Compound; Space group; Theory; Computed band gap E_g [eV]
orthorhombic dipotassium diselenide (KSe); Immm; evGW@r²SCAN; 3.9